Task: estimate the r2SCAN with HSE06 band edges result for Gaᵢ in Ga₂AlN₃ (space group Imm2) (at the defect's most favorable μ limit).
Answer: defect formation energy at the valence band maximum (q = +3) -0.64 eV

Q: What does r2SCAN with HSE06 band edges give for Nb on Zr's site in Zr3TiO8 (space group I-42m) (site 4d at 0 0.5 0.25) (remark: further charges may be stable)?
A: The ε(+/0) − E_v is 4.10 eV and the donor ionization energy (+/0) is 1.03 eV.

Q: What does r2SCAN+SOC give for NaTiVF₆ (space group C2/c)?
A: The MAE density is 0.053 MJ/m³ and the magnetocrystalline energy is 0.020 meV per magnetic atom.

Task: estimate the r2SCAN+rVV10 with HSE06 band edges result for the orthorhombic Bi₂GeO₅(110)/orthorhombic CaZrO₃(100) heterojunction (remark: this method missed its lab check).
Answer: band offset CBM(Bi₂GeO₅) − CBM(CaZrO₃) -1.48 eV